Computed values

harmonic transition-state theory on r2SCAN+rVV10//rev-vdW-DF2 run on reaction ScCp3* → ScCp2* + (Cp)* on Al/Sc-terminated Al3Sc(111) precovered with 10.3 Sc per nm², cell cross-section 2.03 nm^2 (remark: the same calculation in rev-vdW-DF2 missed its lab check on clean surfaces' barriers; may include the slab's own magnetism; the program warned about an electronic state; only an estimate, as no saddle converged; may be too fast, as any rise to the separated fragments isn't counted) finished: log10 γ at 300 °C, γ = reaction probability per gas-surface collision = 0.0
harmonic transition-state theory on RPBE//rev-vdW-DF2 run on H2O(ad) → OH(ad) + H(ad) on EtCp/Ru(10-15) (EtCp precoverage 1.8 × 10¹⁴ cm⁻²), cell cross-section 1.69 nm^2 (remark: any barrier to entering the layer is left out) finished: log10 of the reactive sticking coefficient at 300 °C, neglecting site blocking by the layer = -6.9
harmonic transition-state theory on RPBE//rev-vdW-DF2 run on the reaction RhCl(PF3)2* → Rh(PF3)2* + Cl* on Rh(211) precovered with 5.6 Al per nm², 1.78 nm² cell (remark: may be too fast, as any rise to the separated fragments isn't counted) finished: log10 γ at 300 °C, γ = reaction probability per gas-surface collision = 0.0
harmonic transition-state theory on r2SCAN+rVV10//rev-vdW-DF2 run on dissociation step *Ir(CH2CHCH2)3 → *Ir(CH2CHCH2)2 + *CH2CHCH2 on O/Ir(111) with 5.0 O atoms per nm² already on the surface, cell cross-section 1.61 nm^2 (remark: the same calculation in rev-vdW-DF2 missed its lab check on clean surfaces' barriers; any barrier to entering the layer is left out; DFT didn't follow the whole path; may be too fast, as any rise to the separated fragments isn't counted) finished: log10 of the reactive sticking coefficient at 300 °C, neglecting site blocking by the layer = 0.0
harmonic transition-state theory on optB88-vdW//rev-vdW-DF2 run on (CH3)3CNH2(ad) → (CH3)3CNH(ad) + H(ad) on EtCp/Mo(110) (EtCp precoverage 2.3 × 10¹⁴ cm⁻²), cell cross-section 1.75 nm^2 (remark: the same calculation in rev-vdW-DF2 missed its lab check on clean surfaces' barriers; any barrier to entering the layer is left out; may be too fast, as any rise to the separated fragments isn't counted) finished: log10 of the reactive sticking coefficient at 300 °C, neglecting site blocking by the layer = -3.0
harmonic transition-state theory on rev-vdW-DF2 run on reaction Al(N(CH3)2)3* → Al(N(CH3)2)2* + N(CH3)2* on Al/Ni-terminated NiAl(110) precovered with 1.2 iPr-amd per nm², 1.64 nm² cell, iPr-amd: N,N'-diisopropylacetamidinate (remark: this method missed its lab check on clean surfaces' barriers; any barrier to entering the layer is left out; may be too fast, as any rise to the separated fragments isn't counted) finished: log10 of the reactive sticking coefficient at 300 °C, neglecting site blocking by the layer = -0.5
harmonic transition-state theory on rev-vdW-DF2 run on adsorbed Al(C2H5)3 splitting into adsorbed Al(C2H5)2 and adsorbed C2H5 on the Al-terminated (100) facet of RuAl, precovered with 1.9 PF3 nm⁻², cell cross-section 1.07 nm^2 (remark: this method missed its lab check on clean surfaces' barriers; no saddle, and the path may rise further; may be too fast, as any rise to the separated fragments isn't counted) finished: log10 of the reactive sticking coefficient at 300 °C, neglecting site blocking by the layer = 0.0
harmonic transition-state theory on rev-vdW-DF2 run on H elimination from the cod ligand, Cu(hfac)(cod)* → Cu(cyclo[CCH2CH2CHCHCH2CH2CH])(hfac)* + H*, on Al-terminated θ-CuAl2(001) at a C2H5 precoverage of 3.8 nm⁻², 1.83 nm² cell, cod: 1,5-cyclooctadiene, hfac: hexafluoroacetylacetonate (remark: this method missed its lab check on clean surfaces' barriers; the barrier may be too high, as the path starts above the reactants' lowest state; the surface itself rearranges; the layer rearranges into a higher form than its reference, and a lower one may exist; may be too fast, as any rise to the separated fragments isn't counted) finished: log10 of the reactive sticking coefficient at 300 °C, neglecting site blocking by the layer = 0.0
harmonic transition-state theory on optB88-vdW//rev-vdW-DF2 run on reaction CO* → C* + O* on Al/Co-terminated CoAl(110) precovered with 6.6 AlCl per nm², cell cross-section 0.91 nm^2 (remark: the same calculation in rev-vdW-DF2 missed its lab check on clean surfaces' barriers; any barrier to entering the layer is left out) finished: log10 of the reactive sticking coefficient at 300 °C, neglecting site blocking by the layer = -4.2
harmonic transition-state theory on RPBE//rev-vdW-DF2 run on reaction TiCpCl3* → TiCl3* + (Cp)* on Al-terminated Al3Ti(110) precovered with 2.9 CH3CH(CH2)CH3 per nm², cell cross-section 1.4 nm^2 (remark: the barrier may be too high, as the path starts above the reactants' lowest state; the layer rearranges into a higher form than its reference, and a lower one may exist; the search may have missed a lower arrangement of the layer; may be too fast, as any rise to the separated fragments isn't counted) finished: log10 of the reactive sticking coefficient at 300 °C, neglecting site blocking by the layer = -33.4
harmonic transition-state theory on r2SCAN+rVV10//rev-vdW-DF2 run on reaction SiH2I2* → SiHI2* + H* on Si-terminated Mo3Si(110) precovered with 3.7 N(CH3)2 per nm², cell cross-section 1.35 nm^2 (remark: the same calculation in rev-vdW-DF2 missed its lab check on clean surfaces' barriers; the layer rearranges into a higher form than its reference, and a lower one may exist; the search may have missed a lower arrangement of the layer; any barrier to entering the layer is left out) finished: log10 of the reactive sticking coefficient at 300 °C, neglecting site blocking by the layer = 0.0
harmonic transition-state theory on r2SCAN+rVV10//rev-vdW-DF2 run on the reaction TaI5* → TaI4* + I* on Al-terminated Al3Ta(110) precovered with 7.2 CH3 per nm², 1.4 nm² cell (remark: the same calculation in rev-vdW-DF2 missed its lab check on clean surfaces' barriers; the layer has a lower arrangement that the search missed; the layer rearranges into a higher form than its reference, and a lower one may exist; any barrier to entering the layer is left out; only an estimate, as no saddle converged; may be too fast, as any rise to the separated fragments isn't counted) finished: log10 of the reactive sticking coefficient at 300 °C, neglecting site blocking by the layer = -0.5
harmonic transition-state theory on rev-vdW-DF2 run on HI dissociation (HI* → H* + I*) on NbSi2(10-12), Si terminated, at an I precoverage of 5.2 per nm², cell cross-section 1.53 nm^2 (remark: this method missed its lab check on clean surfaces' barriers; the surface itself rearranges; any barrier to entering the layer is left out; the saddle is mainly another motion than the bond's breaking) finished: log10 of the reactive sticking coefficient at 300 °C, neglecting site blocking by the layer = -0.1
harmonic transition-state theory on RPBE//rev-vdW-DF2 run on SiI3N(C(CH3)(NCH3))(CH3)* → SiI2N(C(CH3)(NCH3))(CH3)* + I* step on NiSi(010) (Ni/Si termination, axes b < a < c) (remark: may include a sideways shift of the top layer, which this method favours) finished: log10 γ at 300 °C, γ = reaction probability per gas-surface collision = -12.0
harmonic transition-state theory on RPBE//rev-vdW-DF2 run on reaction Ti(CH3)2Cp2* → Ti(CH3)2(Cp)* + (Cp)* on Si-terminated C54-TiSi2(111) precovered with 7.7 CH3 per nm², cell cross-section 1.82 nm^2 (remark: the surface itself rearranges; only an estimate, as no saddle converged; may be too fast, as any rise to the separated fragments isn't counted) finished: log10 of the reactive sticking coefficient at 300 °C, neglecting site blocking by the layer = -32.3
harmonic transition-state theory on r2SCAN+rVV10//rev-vdW-DF2 run on the reaction Ni(CH2CHCH2)(Cp)* → Ni(Cp)* + CH2CHCH2* on Si-terminated NiSi2(111) precovered with 5.2 I per nm², 1.15 nm² cell (remark: the same calculation in rev-vdW-DF2 missed its lab check on clean surfaces' barriers; any barrier to entering the layer is left out; may be too fast, as any rise to the separated fragments isn't counted) finished: log10 of the reactive sticking coefficient at 300 °C, neglecting site blocking by the layer = 0.0
harmonic transition-state theory on rev-vdW-DF2 run on reaction Si3H8* → SiH3SiH2* + SiH3* on Ru/Si-terminated CsCl-type RuSi(110) precovered with 7.2 Cl per nm², cell cross-section 0.97 nm^2 (remark: this method missed its lab check on clean surfaces' barriers; the surface itself rearranges; the layer rearranges into a higher form than its reference, and a lower one may exist; any barrier to entering the layer is left out; only an estimate, as no saddle converged) finished: log10 of the reactive sticking coefficient at 300 °C, neglecting site blocking by the layer = 0.0
harmonic transition-state theory on r2SCAN+rVV10//rev-vdW-DF2 run on reaction Pt(CH2CHCH2)2* → Pt(CH2CHCH2)(CH2CHCH)* + H* on Si-terminated PtSi(011) (axes b < a < c) precovered with 3.8 CH2CHCH2 per nm², cell cross-section 1.58 nm^2 (remark: the same calculation in rev-vdW-DF2 missed its lab check on clean surfaces' barriers; the layer rearranges into a higher form than its reference, and a lower one may exist; any barrier to entering the layer is left out; may be too fast, as any rise to the separated fragments isn't counted) finished: log10 of the reactive sticking coefficient at 300 °C, neglecting site blocking by the layer = 0.0
harmonic transition-state theory on rev-vdW-DF2 run on SiH2Cl2* → SiH2Cl* + Cl* on Co/Si-terminated CoSi(100) with 3.4 preadsorbed CH2CHCH2 per nm², cell cross-section 1.17 nm^2 (remark: this method missed its lab check on clean surfaces' barriers; the saddle has no imaginary mode on a rigid slab; the layer rearranges into a higher form than its reference, and a lower one may exist) finished: log10 of the reactive sticking coefficient at 300 °C, neglecting site blocking by the layer = -0.1
harmonic transition-state theory on optB88-vdW//rev-vdW-DF2 run on the reaction IrCl(CO)3* → IrCl(CO)2* + CO* on Al/Ir-terminated IrAl(110) precovered with 2.0 CH3CH(CH2)CH3 per nm², 1.02 nm² cell (remark: the same calculation in rev-vdW-DF2 missed its lab check on clean surfaces' barriers; may be too fast, as any rise to the separated fragments isn't counted; further bonds break past the saddle) finished: log10 of the reactive sticking coefficient at 300 °C, neglecting site blocking by the layer = 0.0
harmonic transition-state theory on r2SCAN+rVV10//rev-vdW-DF2 run on reaction SiHCl3* → SiCl3* + H* on Si-terminated TaSi2(10-12) precovered with 7.9 CH3 per nm², cell cross-section 1.53 nm^2 (remark: the same calculation in rev-vdW-DF2 missed its lab check on clean surfaces' barriers; the layer has a lower arrangement that the search missed; the surface itself rearranges; the barrier may be too low, as DFT didn't follow the whole path; may be too fast, as any rise to the separated fragments isn't counted) finished: log10 of the reactive sticking coefficient at 300 °C, neglecting site blocking by the layer = -9.5
harmonic transition-state theory on rev-vdW-DF2 run on the reaction HCl* → Cl* + H* on Si-terminated tetragonal WSi2(112) precovered with 7.2 N per nm², 1.24 nm² cell (remark: this method missed its lab check on clean surfaces' barriers; the saddle has no imaginary mode on a rigid slab; the surface itself rearranges; any barrier to entering the layer is left out) finished: log10 of the reactive sticking coefficient at 300 °C, neglecting site blocking by the layer = -0.8
harmonic transition-state theory on RPBE//rev-vdW-DF2 run on the reaction Co(CO)3(NO)* → Co(CO)3* + NO* on Si-terminated CoSi2(111) precovered with 8.1 Cl per nm², 1.12 nm² cell (remark: the surface itself rearranges; only an estimate, as no saddle converged; may be too fast, as any rise to the separated fragments isn't counted) finished: log10 of the reactive sticking coefficient at 300 °C, neglecting site blocking by the layer = -29.5